Relaxed structures from a DFT study of these cases:
- MoOCl4 adsorbed on a full inhibitor layer of butanethiol (bound by BuSH → C4H9S* + ½ H2; 6.1 per nm²) on bare W(110)
- the reaction MoOCl4 → MoOCl3* + Cl* at a full inhibitor layer of butanethiol (bound by BuSH → C4H9S* + ½ H2; 6.1 per nm²) on bare W(110)
- the reaction [C4H9S]* + MoOCl4 → Cl* + [C4H9S]MoOCl3* at a full inhibitor layer of butanethiol (bound by BuSH → C4H9S* + ½ H2; 6.1 per nm²) on bare W(110)
- MoOCl4 adsorbed on a full inhibitor layer of butanethiol (bound by BuSH → C4H9S* + ½ H2; 6.1 per nm²), less one molecule per cell, on bare W(110)
- the reaction MoOCl4 → MoOCl3* + Cl* at a full inhibitor layer of butanethiol (bound by BuSH → C4H9S* + ½ H2; 6.1 per nm²), less one molecule per cell, on bare W(110)

They can include metastable forms and reference structures, such as a clean host or a free molecule. Learned potentials proposed many of the starting structures, and made any amorphous part.

A slab (C36Cl4H81MoOS9W84, net moment 1.7 μB), relaxed in r2SCAN+rVV10 with the first 42 atoms held:
216
Lattice="12.9382 0 0 -5.9863 11.47 0 0 0 32.5" pbc="T T F"
W 3.862 0.273 6
W 11.586 0.819 6
W 6.373 1.365 6
W 1.159 1.912 6
W 8.883 2.458 6
W 3.669 3.004 6
W -1.545 3.55 6
W 6.179 4.096 6
W 0.965 4.643 6
W 8.69 5.189 6
W 3.476 5.735 6
W -1.738 6.281 6
W 5.986 6.827 6
W 0.772 7.374 6
W 8.497 7.92 6
W 3.283 8.466 6
W -1.931 9.012 6
W 5.793 9.558 6
W 0.579 10.104 6
W -4.635 10.651 6
W 3.09 11.197 6
W 0 0 8.235
W 7.724 0.546 8.235
W 2.51 1.092 8.235
W 10.235 1.639 8.235
W 5.021 2.185 8.235
W -0.193 2.731 8.235
W 7.531 3.277 8.235
W 2.317 3.823 8.235
W 10.042 4.37 8.235
W 4.828 4.916 8.235
W -0.386 5.462 8.235
W 7.338 6.008 8.235
W 2.124 6.554 8.235
W -3.09 7.101 8.235
W 4.635 7.647 8.235
W -0.579 8.193 8.235
W 7.145 8.739 8.235
W 1.931 9.285 8.235
W -3.283 9.832 8.235
W 4.441 10.378 8.235
W -0.772 10.924 8.235
W 3.879 0.272 10.449
W 6.373 1.35 10.444
W 8.839 2.476 10.424
W 6.149 4.085 10.444
W 8.486 7.924 10.449
W -4.607 10.625 10.436
W 11.584 0.825 10.477
W 1.153 1.896 10.492
W 3.689 3.002 10.451
W -1.545 3.557 10.495
W 0.962 4.632 10.492
W 8.679 5.219 10.467
W 3.466 5.721 10.502
W -1.729 6.302 10.455
W 5.967 6.822 10.509
W 0.765 7.356 10.513
W 3.305 8.451 10.468
W -1.92 8.992 10.473
W 5.787 9.59 10.5
W 0.589 10.097 10.468
W 3.101 11.229 10.454
W 10.034 1.771 12.647
W 5.016 2.171 12.65
W 7.5 3.272 12.613
W 2.246 3.763 12.622
W 10.037 4.467 12.592
W 7.239 5.895 12.619
W 2.036 9.375 12.6
W -3.213 9.841 12.589
W 7.691 0.515 12.691
W 2.6 1.106 12.651
W -0.268 2.623 12.695
W 2.112 6.592 12.74
W 4.62 7.627 12.68
W -0.58 8.181 12.723
W 7.206 8.689 12.695
W 4.481 10.467 12.678
W -0.751 10.935 12.692
W -5.713 11.379 12.694
W 4.765 4.883 12.815
W -0.427 5.384 12.786
W -3.116 7.135 12.772
O 1.147 8.156 13.917
S 11.551 0.777 14.153
S 0.729 3.989 14.449
S 8.036 7.257 14.447
S 9.105 3.331 14.466
S -1.5 6.806 14.548
Cl 5.422 9.081 14.504
S -4.114 11.181 14.543
S 3.768 6.285 14.571
S 4.447 3.186 14.74
Cl 8.006 0.646 15.054
S -0.584 10.385 15.096
Mo 1.703 9.719 15.275
H 6.585 2.89 15.867
C 11.319 0.879 15.961
H 2.697 1.438 16.018
H 6 4.555 15.995
H 5.534 6.805 16.005
C 1.92 0.679 16.145
H 10.24 0.993 16.054
C 5.709 3.504 16.08
H 10.261 4.646 16.096
H 0.96 1.19 16.168
H 11.803 1.82 16.225
H 2.23 3.882 16.242
C 9.306 4.122 16.159
C 1.208 4.271 16.219
H 8.496 4.856 16.179
C 4.469 6.898 16.197
C -1.413 7.608 16.236
C 8.41 7.635 16.237
H 4.204 7.95 16.219
H -0.491 8.16 16.199
H -2.229 8.322 16.218
H -4.204 8.678 16.189
H 1.251 5.361 16.278
H 6.06 0.815 16.385
H 9.271 7 16.405
C 5.294 0.058 16.531
H 4.326 0.538 16.45
H 6.77 10.819 16.48
Cl 1.6 7.774 16.669
H 5.094 10.368 16.703
C 5.8 11.188 16.806
H -3.026 10.574 17.164
H 10.08 2.482 17.306
H 0.376 2.589 17.276
H 8.338 2.564 17.298
C 9.244 3.177 17.344
C 0.368 3.677 17.328
H -0.678 3.99 17.251
H 7.007 6.405 17.333
H 6.594 8.12 17.334
C 5.073 3.19 17.425
H 3.045 5.817 17.414
H -0.548 6.039 17.387
C 7.428 7.415 17.374
Cl 2.767 10.497 17.353
C -3.838 11.276 17.366
H 4.879 2.123 17.493
H 4.091 3.666 17.481
H -2.298 6.093 17.516
C 4.035 6.259 17.507
C -1.402 6.713 17.451
H -4.716 10.66 17.566
H 0.224 9.954 17.651
H 4.719 5.459 17.762
C -0.487 10.762 17.831
H -1.415 10.277 18.133
H 3.77 8.27 18.233
C 11.794 0.162 18.268
H -0.322 0.864 18.435
H 3.42 1.156 18.447
H 10.869 0.714 18.46
H 6.345 4.592 18.458
C 2.47 0.641 18.603
H 6.936 0.65 18.65
C 5.918 3.597 18.627
H 9.088 6.917 18.622
C 4.036 7.294 18.643
H 1.723 1.432 18.704
H 6.768 2.919 18.708
H 2.001 3.792 18.722
C 9.32 3.91 18.682
C 0.949 4.1 18.679
H 10.245 4.492 18.713
H 0.962 5.193 18.736
C -1.268 7.571 18.713
C 8.214 7.568 18.684
H -0.315 8.1 18.666
H -2.047 8.339 18.699
H -4.329 8.588 18.749
H 8.502 4.633 18.759
C 6.05 0.109 18.994
H 5.049 7.381 19.037
H 6.761 9.848 19.046
H 5.001 9.847 19.163
C 5.889 10.473 19.246
H 5.323 0.855 19.323
H 2.038 7.059 19.421
H -0.859 3.801 19.841
C 3.068 6.994 19.78
H -2.741 10.484 19.82
H 8.408 2.325 19.867
H 10.166 2.302 19.866
H 0.247 2.435 19.893
C 9.296 2.962 19.874
C 0.196 3.525 19.871
C 5.134 3.603 19.931
H 4.32 4.329 19.886
H 7.014 6.233 19.911
H 1.21 9.966 19.86
C -3.461 11.303 19.893
C -1.354 6.798 20.021
C 7.462 7.229 19.964
H 4.689 2.627 20.136
H -0.538 6.08 20.113
H -2.294 6.247 20.113
H -4.434 10.871 20.131
H 3.215 6 20.21
H 6.664 7.939 20.179
C 0.445 10.684 20.167
H 5.963 10.826 20.278
H -0.419 10.121 20.532
H 3.183 7.722 20.587
H 2.826 0.459 20.736
H 9.306 3.513 20.818
H 0.61 3.894 20.811
H 5.769 3.863 20.782
H 8.149 7.239 20.813
H -1.286 7.48 20.872
H 0.839 11.266 21.003

A slab (C32ClH72S8W84), relaxed in r2SCAN+rVV10 with the first 42 atoms held:
197
Lattice="12.9382 0 0 -5.9863 11.47 0 0 0 32.5" pbc="T T F"
W 3.862 0.273 6
W 11.586 0.819 6
W 6.373 1.365 6
W 1.159 1.912 6
W 8.883 2.458 6
W 3.669 3.004 6
W -1.545 3.55 6
W 6.179 4.096 6
W 0.965 4.643 6
W 8.69 5.189 6
W 3.476 5.735 6
W -1.738 6.281 6
W 5.986 6.827 6
W 0.772 7.374 6
W 8.497 7.92 6
W 3.283 8.466 6
W -1.931 9.012 6
W 5.793 9.558 6
W 0.579 10.104 6
W -4.635 10.651 6
W 3.09 11.197 6
W 0 0 8.235
W 7.724 0.546 8.235
W 2.51 1.092 8.235
W 10.235 1.639 8.235
W 5.021 2.185 8.235
W -0.193 2.731 8.235
W 7.531 3.277 8.235
W 2.317 3.823 8.235
W 10.042 4.37 8.235
W 4.828 4.916 8.235
W -0.386 5.462 8.235
W 7.338 6.008 8.235
W 2.124 6.554 8.235
W -3.09 7.101 8.235
W 4.635 7.647 8.235
W -0.579 8.193 8.235
W 7.145 8.739 8.235
W 1.931 9.285 8.235
W -3.283 9.832 8.235
W 4.441 10.378 8.235
W -0.772 10.924 8.235
W 6.377 1.364 10.441
W 8.85 2.48 10.423
W -1.734 6.288 10.433
W 0.767 7.363 10.448
W -4.611 10.627 10.447
W 3.884 0.263 10.457
W 11.587 0.824 10.491
W 1.167 1.913 10.514
W 3.674 2.991 10.451
W -1.548 3.544 10.505
W 6.156 4.103 10.45
W 0.956 4.628 10.497
W 8.689 5.215 10.478
W 3.472 5.73 10.481
W 5.982 6.86 10.495
W 8.496 7.923 10.488
W 3.293 8.474 10.495
W -1.922 8.979 10.467
W 5.778 9.583 10.503
W 0.589 10.094 10.461
W 3.102 11.226 10.476
W 7.684 0.523 12.607
W 7.501 3.275 12.619
W 10.032 4.421 12.61
W 4.832 4.943 12.623
W 7.266 5.93 12.633
W 2.123 6.591 12.625
W 1.929 9.336 12.6
W -3.203 9.854 12.625
W -0.743 10.921 12.613
W 2.585 1.077 12.659
W 10.058 1.725 12.677
W 5.038 2.134 12.657
W -0.231 2.633 12.72
W -0.401 5.441 12.663
W -0.533 8.213 12.656
W 7.15 8.738 12.695
W 4.465 10.461 12.73
W -5.772 11.405 12.671
W 2.341 3.766 12.752
W -3.035 7.085 12.793
W 4.574 7.619 12.771
S 11.572 0.833 14.252
S 0.626 4.154 14.431
S 8.126 7.3 14.399
S 8.996 3.123 14.51
S 4.205 3.461 14.503
S -4.066 11.089 14.583
S -1.377 7.16 14.668
Cl 5.394 9.072 14.665
S 3.128 6.877 14.778
H 2.66 9.233 15.167
H 3.59 0.977 15.704
H 6.115 4.286 15.688
H 1.33 8.17 15.65
C 2.412 8.303 15.703
H 8.963 5.156 15.771
H -0.641 9.162 15.868
C 2.598 0.638 16.012
H 10.068 0.811 16.038
C 11.133 1.056 16.035
C 5.06 4.242 15.971
C 9.435 4.198 15.986
H 10.519 4.343 15.957
H 4.659 5.255 16.04
H -2.373 8.891 16.046
H 1.941 1.512 16.07
C -1.399 8.406 16.08
H 11.245 2.13 16.189
H 2.151 4.378 16.231
C 1.079 4.574 16.185
H 0.923 5.654 16.223
C 8.26 7.707 16.196
H 8.337 8.799 16.198
H -3.723 7.286 16.516
H 6.161 7.507 16.674
H 5.818 10.664 16.891
H 0.02 0.515 17.037
C 11.893 0.27 17.076
C 7.134 7.231 17.089
C 2.88 8.377 17.145
H 5.335 2.482 17.179
H 0.435 2.782 17.197
C 4.8 3.438 17.228
H 7.859 3.465 17.242
H -0.737 4.096 17.238
H 7.142 6.138 17.156
H 3.974 8.455 17.179
H 3.734 3.19 17.284
C 8.947 3.591 17.287
C 0.332 3.869 17.293
H -2.51 10.616 17.266
C -3.351 11.312 17.305
H 9.362 2.586 17.415
H -1.737 6.724 17.375
H -0.095 7.322 17.395
C -1.143 7.648 17.372
H 2.587 10.491 17.382
H -4.255 10.699 17.402
H 2.619 7.445 17.665
H 1.168 9.534 17.731
C 2.255 9.566 17.869
H 7.283 8.954 18.348
H 3.642 1.373 18.423
H 6.252 4.489 18.414
H 8.852 5.427 18.416
H 10.252 0.383 18.463
C 11.321 0.624 18.451
C 2.768 0.731 18.538
C 5.195 4.211 18.481
C 9.326 4.443 18.496
H 10.406 4.63 18.475
H 4.64 5.156 18.496
C 7.319 7.866 18.47
H 1.903 1.405 18.584
H 11.39 1.709 18.591
C 0.888 4.326 18.644
C -1.456 8.436 18.637
H -2.509 8.736 18.619
H -0.877 9.366 18.647
H 1.964 4.117 18.67
H 0.789 5.415 18.711
H 8.329 7.643 18.838
H 5.275 7.588 19.147
C 2.586 9.6 19.354
C 6.295 7.43 19.508
H 3.666 9.642 19.516
H 5.936 10.303 19.514
H 0.145 0.154 19.618
C 6.032 11.387 19.601
H 6.401 6.37 19.745
H 5.494 2.499 19.785
H 0.338 2.591 19.83
C 4.951 3.448 19.776
C 0.209 3.676 19.841
C 8.947 3.789 19.819
H 2.141 10.467 19.849
C -3.091 11.419 19.84
H 9.448 2.824 19.933
H 3.89 3.219 19.907
H 7.871 3.608 19.874
H -0.864 3.881 19.851
H -1.747 6.705 19.91
C -1.172 7.636 19.901
H 2.215 8.702 19.856
H -3.88 10.668 19.938
H -2.136 10.894 19.888
H -0.114 7.369 19.966
H 6.414 7.992 20.437
H 11.594 0.212 20.563
H 5.274 4.026 20.645
H 2.837 0.611 20.707
H 9.224 4.414 20.67
H 0.625 4.049 20.779
H -1.43 8.197 20.802

A slab (C32Cl4H72MoOS8W84), relaxed in r2SCAN+rVV10 with the first 42 atoms held:
202
Lattice="12.9382 0 0 -5.9863 11.47 0 0 0 30" pbc="T T F"
W 3.862 0.273 6
W 11.586 0.819 6
W 6.373 1.365 6
W 1.159 1.912 6
W 8.883 2.458 6
W 3.669 3.004 6
W -1.545 3.55 6
W 6.179 4.096 6
W 0.965 4.643 6
W 8.69 5.189 6
W 3.476 5.735 6
W -1.738 6.281 6
W 5.986 6.827 6
W 0.772 7.374 6
W 8.497 7.92 6
W 3.283 8.466 6
W -1.931 9.012 6
W 5.793 9.558 6
W 0.579 10.104 6
W -4.635 10.651 6
W 3.09 11.197 6
W 0 0 8.235
W 7.724 0.546 8.235
W 2.51 1.092 8.235
W 10.235 1.639 8.235
W 5.021 2.185 8.235
W -0.193 2.731 8.235
W 7.531 3.277 8.235
W 2.317 3.823 8.235
W 10.042 4.37 8.235
W 4.828 4.916 8.235
W -0.386 5.462 8.235
W 7.338 6.008 8.235
W 2.124 6.554 8.235
W -3.09 7.101 8.235
W 4.635 7.647 8.235
W -0.579 8.193 8.235
W 7.145 8.739 8.235
W 1.931 9.285 8.235
W -3.283 9.832 8.235
W 4.441 10.378 8.235
W -0.772 10.924 8.235
W -1.769 6.306 10.429
W 8.483 7.923 10.443
W -1.934 9.015 10.449
W 3.095 11.197 10.445
W 3.867 0.27 10.466
W 11.583 0.821 10.492
W 6.386 1.356 10.458
W 1.157 1.9 10.512
W 8.872 2.453 10.463
W 3.681 2.989 10.45
W -1.541 3.542 10.473
W 6.177 4.089 10.456
W 0.972 4.645 10.481
W 8.681 5.176 10.453
W 3.465 5.73 10.509
W 5.98 6.824 10.477
W 0.77 7.373 10.498
W 3.285 8.437 10.504
W 5.786 9.563 10.496
W 0.556 10.103 10.457
W -4.634 10.649 10.459
W -0.508 5.429 12.542
W 2.551 1.055 12.635
W 10.232 1.581 12.623
W 5.037 2.159 12.634
W 4.868 4.887 12.618
W 7.33 5.982 12.627
W -3.095 7.098 12.63
W 7.175 8.753 12.6
W 1.903 9.338 12.586
W -3.263 9.812 12.626
W 7.762 0.569 12.69
W -0.143 2.806 12.731
W 7.556 3.264 12.679
W 2.404 3.718 12.702
W 10.01 4.387 12.66
W -0.626 8.205 12.737
W 4.438 10.327 12.699
W -0.734 10.917 12.677
W 2.094 6.464 12.822
W 4.652 7.546 12.797
W -5.959 11.451 12.783
O 1.129 8.036 13.903
S 11.823 1.454 14.443
S 0.833 4.7 14.353
S 4.232 3.453 14.538
S 6.547 7.381 14.472
S -4.237 11.026 14.517
S 8.953 3.418 14.696
S -1.862 7.255 14.703
S 0.753 11.17 14.746
Cl 3.39 6.996 15.013
Cl 4.602 10.038 15.052
Mo 2.257 9.349 15.189
H 1.946 1.703 15.667
H 3.434 0.745 15.783
H 6.012 1.725 15.754
H 6.138 4.139 15.815
H 8.008 5.379 15.825
H -3.28 8.903 15.771
C 2.347 0.71 15.887
H 7.132 9.21 15.94
C 5.072 4.235 16.026
H 4.802 5.289 15.996
C -2.318 8.471 16.036
H -1.561 9.256 16.026
H -1.567 3.005 16.139
C 8.783 4.653 16.083
C 0.442 5.115 16.121
H 9.742 5.178 16.118
H 0.302 6.194 16.059
C 7.073 8.132 16.101
C 6.572 0.882 16.157
C -1.041 2.048 16.192
H 7.6 1.198 16.345
H -0.522 4.643 16.302
H 8.077 7.735 16.255
H 0.015 2.224 16.41
Cl 0.758 8.314 16.722
H 2.466 5.147 16.753
H 10.174 1.016 16.924
H 5.115 8.065 16.995
H 11.64 0.105 17.086
C 1.514 4.758 17.118
C 1.89 0.141 17.218
C 11.232 1.116 17.173
H 1.612 3.671 17.19
C 6.14 7.769 17.235
H -5.179 11.449 17.194
H 3.575 3.312 17.252
C 4.631 3.574 17.318
H -3.643 10.626 17.345
C 5.959 0.238 17.393
H 4.867 0.331 17.363
H 9.159 3.029 17.44
H 7.486 3.509 17.374
C 8.506 3.907 17.38
H 6.138 6.683 17.376
H -3.204 7.056 17.396
H -1.454 7.092 17.43
C -2.341 7.729 17.364
Cl 2.897 10.314 17.374
H 0.192 10.639 17.39
H 5.16 2.633 17.453
H 1.73 1.982 18.323
C 2.237 1.016 18.421
H 3.308 1.239 18.424
H 4.297 5.412 18.379
H 1.093 6.432 18.396
H -1.629 9.445 18.442
H 6.576 9.54 18.363
C 4.839 4.472 18.535
C 1.237 5.355 18.505
C 6.556 8.457 18.534
C 11.408 1.614 18.603
H 5.896 4.747 18.616
C 8.721 4.762 18.626
H 9.758 5.117 18.635
H 8.097 5.664 18.573
C -2.37 8.651 18.579
H -3.347 9.137 18.643
H 7.599 0.722 18.663
C 6.51 0.807 18.699
H 10.999 2.627 18.693
H -0.871 4.827 18.659
H -0.46 1.71 18.812
H 6.29 1.874 18.791
H 7.579 8.166 18.798
H 2.136 5.23 19.113
C 0.056 4.731 19.23
H 0.223 3.667 19.412
H 4.582 8.426 19.417
H 9.688 0.641 19.502
C 10.768 0.704 19.641
H 5.167 11.154 19.562
C 1.849 0.367 19.744
C 5.603 8.137 19.678
H 0.795 0.079 19.753
H 3.327 3.525 19.774
C 4.378 3.819 19.834
C 5.982 0.059 19.915
C 8.432 4.004 19.915
H 5.607 7.067 19.9
H -1.094 7.46 19.853
C -2.089 7.91 19.878
H 0.27 10.473 19.858
H -3.548 10.936 19.925
H 4.891 0.118 19.979
H 9.043 3.1 19.981
H 7.387 3.693 19.968
H -2.814 7.108 20.043
H 4.953 2.918 20.057
H -0.108 5.21 20.197
H 2.018 1.048 20.581
H 5.883 8.668 20.59
H 10.965 1.066 20.653
H 4.486 4.502 20.679
H -2.131 8.581 20.738
H 6.392 0.464 20.843
H 8.644 4.617 20.794

A slab (C32Cl4H72MoOS8W84), relaxed in r2SCAN+rVV10 with the first 42 atoms held:
202
Lattice="12.9382 0 0 -5.9863 11.47 0 0 0 30" pbc="T T F"
W 3.862 0.273 6
W 11.586 0.819 6
W 6.373 1.365 6
W 1.159 1.912 6
W 8.883 2.458 6
W 3.669 3.004 6
W -1.545 3.55 6
W 6.179 4.096 6
W 0.965 4.643 6
W 8.69 5.189 6
W 3.476 5.735 6
W -1.738 6.281 6
W 5.986 6.827 6
W 0.772 7.374 6
W 8.497 7.92 6
W 3.283 8.466 6
W -1.931 9.012 6
W 5.793 9.558 6
W 0.579 10.104 6
W -4.635 10.651 6
W 3.09 11.197 6
W 0 0 8.235
W 7.724 0.546 8.235
W 2.51 1.092 8.235
W 10.235 1.639 8.235
W 5.021 2.185 8.235
W -0.193 2.731 8.235
W 7.531 3.277 8.235
W 2.317 3.823 8.235
W 10.042 4.37 8.235
W 4.828 4.916 8.235
W -0.386 5.462 8.235
W 7.338 6.008 8.235
W 2.124 6.554 8.235
W -3.09 7.101 8.235
W 4.635 7.647 8.235
W -0.579 8.193 8.235
W 7.145 8.739 8.235
W 1.931 9.285 8.235
W -3.283 9.832 8.235
W 4.441 10.378 8.235
W -0.772 10.924 8.235
W -1.768 6.306 10.431
W 8.486 7.922 10.445
W -1.933 9.015 10.448
W 3.093 11.196 10.449
W 3.865 0.271 10.464
W 11.582 0.82 10.491
W 6.387 1.356 10.459
W 1.154 1.9 10.508
W 8.87 2.453 10.466
W 3.679 2.99 10.451
W -1.541 3.542 10.472
W 6.178 4.087 10.458
W 0.972 4.647 10.48
W 8.683 5.176 10.453
W 3.466 5.731 10.509
W 5.981 6.823 10.474
W 0.771 7.374 10.498
W 3.285 8.436 10.506
W 5.786 9.563 10.495
W 0.557 10.103 10.456
W -4.634 10.65 10.457
W -0.501 5.425 12.549
W 2.549 1.055 12.634
W 10.227 1.582 12.618
W 5.038 2.159 12.631
W 4.87 4.889 12.618
W 7.331 5.981 12.623
W -3.093 7.106 12.633
W 7.172 8.755 12.591
W 1.902 9.336 12.589
W -3.265 9.814 12.623
W 7.759 0.565 12.702
W -0.146 2.805 12.724
W 7.561 3.265 12.69
W 2.398 3.719 12.687
W 10.011 4.392 12.662
W -0.62 8.206 12.734
W 4.435 10.321 12.705
W -0.737 10.915 12.672
W 2.086 6.471 12.838
W 4.652 7.545 12.795
W -5.966 11.455 12.778
O 1.128 8.059 13.928
S 11.807 1.456 14.439
S 0.849 4.726 14.376
S 4.211 3.453 14.522
S 6.546 7.376 14.464
S -4.244 11.033 14.505
S 8.945 3.474 14.719
S -1.864 7.324 14.711
S 0.706 11.168 14.745
Cl 3.404 7 14.996
Cl 4.632 10.036 15.064
Mo 2.279 9.405 15.191
H 2.032 1.692 15.681
H 5.807 1.662 15.737
H 7.881 5.394 15.808
H -3.089 9.137 15.777
H 3.426 0.61 15.868
C 2.336 0.667 15.913
H 6.088 3.98 15.905
H 7.119 9.266 15.854
C 5.029 4.208 16.03
H 4.885 5.285 15.955
H 0.229 6.277 15.988
C 7.117 8.192 16.04
C -2.194 8.58 16.046
H -1.338 9.255 16.047
C 6.455 0.885 16.142
H -1.494 3.101 16.06
C 8.715 4.74 16.069
H -0.768 4.825 16.079
C 0.258 5.192 16.075
H 9.63 5.339 16.074
H 8.146 7.847 16.149
C -1.013 2.127 16.156
H 7.452 1.301 16.304
H 0.053 2.262 16.348
Cl 0.957 8.252 16.824
H 10.167 1.221 16.954
H 5.197 8.035 17
H 0.668 0.135 17.154
C 1.76 0.139 17.214
H 11.584 0.252 17.165
C 11.23 1.286 17.193
H 3.343 3.597 17.202
C 6.246 7.816 17.22
C 4.428 3.644 17.301
H 1.207 3.708 17.334
C 1.033 4.788 17.3
H 2.006 5.288 17.304
Cl 2.877 10.534 17.297
H -3.933 10.562 17.333
H 4.827 0.205 17.388
C 5.921 0.221 17.403
H 4.76 2.614 17.443
H 7.52 3.55 17.415
C 8.512 4.015 17.391
H 6.315 6.738 17.402
H -1.635 7.004 17.394
C -2.331 7.848 17.375
H 0.258 10.649 17.433
H 9.22 3.182 17.462
H -3.331 7.41 17.456
H 1.84 1.967 18.349
H 6.519 9.658 18.282
C 2.196 0.935 18.442
H 4.297 5.473 18.416
H 3.287 1.002 18.473
C 4.778 4.492 18.523
H 5.855 4.689 18.539
H -0.781 4.795 18.456
C 0.227 5.22 18.53
H 8.026 5.788 18.526
H 0.112 6.306 18.497
C 6.657 8.587 18.472
H -2.657 9.635 18.545
H 7.523 0.901 18.631
C 11.43 1.859 18.593
H 11.024 2.877 18.634
C 8.69 4.919 18.607
H 9.708 5.323 18.603
C -2.053 8.724 18.592
H -1.011 9.049 18.553
C 6.431 0.899 18.672
H 6.125 1.947 18.699
H 7.728 8.444 18.661
H -0.436 1.961 18.795
H 9.695 0.944 19.516
H 4.779 8.338 19.515
H 5.161 11.443 19.628
H 0.598 0.238 19.742
C 1.686 0.328 19.743
C 10.775 1 19.666
C 5.845 8.174 19.691
H 3.307 3.553 19.81
C 4.357 3.844 19.837
C 5.973 0.182 19.934
H 0.987 3.734 19.92
C 8.433 4.192 19.921
C 0.858 4.818 19.852
H 5.991 7.113 19.916
C -2.324 8 19.904
H 0.364 10.627 19.944
H -3.891 10.797 19.898
H 4.881 0.135 19.997
H 4.938 2.943 20.043
H 9.102 3.336 20.032
H 7.409 3.812 19.971
H 1.836 5.284 19.975
H -1.718 7.093 19.982
H -3.373 7.7 19.986
H 1.972 0.939 20.602
H 6.134 8.746 20.575
H 10.965 1.397 20.665
H 4.493 4.527 20.678
H 0.233 5.129 20.692
H 6.337 0.684 20.833
H 8.587 4.852 20.777
H -2.088 8.632 20.763
